{"compound": "B2 PdIn", "system": "biaxial ε∥ = +1.5%, (111) plane", "method": "vdW-DF-cx", "mean density of states in a window of roughly ±0.2 eV centred on EF [states/eV per atom]": 0.371, "average electron speed at the Fermi level [10⁵ m/s]": 9.551, "mean in-plane stress σ∥ (positive = tensile) [GPa]": 2.816}